Crystal	Space group	Functional	VRH shear modulus G [GPa]	Hill Young's modulus EH [GPa]	Elastic stiffness coefficient c11 [GPa]	Elastic stiffness coefficient c12 [GPa]	Elastic stiffness coefficient c13 [GPa]	Elastic stiffness coefficient c33 [GPa]
Cl2 La1 P2 Ta1	R-3m, No. 166	PET-OMat-S (machine-learned potential)	10.34	29.39	82.04	74.62	47.73	72.30